DD-PBE0 on HSE06 geometries run on 4H-SiC, defect pair of a silicon-site vacancy and fluorine in an interstitial position, 4H polytype, charge -1, spin 1, on the hexagonal site of Si, about Cs symmetry, nucleus: C with 3 Si at 1.81 to 1.83 Å, with the most spin, mean of 3 alike finished: isotropic ¹³C hyperfine coupling constant = 50.8 MHz, ¹³C anisotropic hyperfine parameter b (A∥ = a + 2b) = 23.6 MHz, local spin population from Voronoi analysis = 0.513 electrons